Calculations on BAlIn2N3P (Amm2) with PBEsol yield a ΔEf of -0.30 eV/atom. Calculations on tetragonal La2PtCuC (P4/mmm, #123) with r2SCAN+rVV10 yield a cell volume per atom of 21.9 A^3/atom. With HISS, we obtain for hexagonal CrCo5 (P-62m, #189) (constrained to the CrIr5 lattice) a magnetization M of 2.41 μB/atom. Calculations on Sb3GaS3Se3 (R3) with PBEsol yield a mass per unit volume of 4.982 g/cm³, a mean nearest-neighbour (NN) spacing of 2.551 Å, a unit cell dimension a of 6.826 Å, a unit-cell parameter c of 19.04 Å and a mean distance between the antimony site and the 6 closest atoms of 2.818 Å. With r2SCAN+rVV10, we obtain for orthorhombic IrRh2Al3 (Cmmm, #65) a N(E) within ~0.2 eV of EF of 0.280 states/eV per atom. With r2SCAN, we obtain for monoclinic InGa2AlSb4 (Cm, #8) (remark: doubtful) a direction-averaged optical dielectric constant of 13.96 and a long-wavelength index of refraction (isotropic average) of 3.736. Calculations on LaCuTe (P-6m2) with r2SCAN+rVV10 yield a computed band gap Eg of 0.00 eV. With PBEsol, we obtain for tetragonal Ca2Pd (I4/mcm, #140) a N(E) within ~0.2 eV of EF of 0.565 states/eV per atom, a VRH shear modulus G of 19.48 GPa, an isotropic Young's modulus in the Voigt–Reuss–Hill (VRH) scheme of 50.64 GPa, an elastic tensor component C11 of 75.43 GPa, an elastic tensor component C12 of 30.52 GPa and an elastic tensor component C13 of 26.45 GPa.